Calculated properties

When O-site S (2-fold site) in In2Ti2O7 (C2/m, No. 12) (site fraction 1/21) is calculated with DFT-r2SCAN, the substitution energy is 3.9 eV.
We ran r²SCAN+D3(BJ)-ATM on the (100) surface of Sc2Ag3Ga2 (Cmmm) (10.3 Å film) (remark: doubtful: it includes the strain energy of another functional's geometry) and found that its surface energy is 1.4 J/m2.